First-principles data

compound  symmetry  system  method  remark  result
Ag5Zn2Ga4  C2/m  (100) surface, 9.2 Å film  BEEF-vdW  -  density of states within about 0.2 eV of the Fermi level 0.386 states/eV per atom
GaFe5Ti4(110) slab  P4/mmm  6.2 Å thick film  r2SCAN  doubtful  density of states within about 0.2 eV of the Fermi level 0.789 states/eV per atom; spin polarisation near the Fermi level -32.15 %; largest spin moment on one atom 2.473 μB